Computed values

We ran rev-vdW-DF2 on CHOH* on I-precovered Mo(110), 5.3 I nm⁻² (1.12 nm² cell) and found that its shortest bond from adsorbate C to surface Mo is 2.13 Å, its shortest bond from adsorbate H to surface Mo is 2.05 Å, its shortest bond from adsorbate O to surface Mo is 2.36 Å, its C-H bond length within the adsorbate is 1.16 Å, its C-O bond length within the adsorbate is 1.44 Å and its O-H bond length within the adsorbate is 0.98 Å.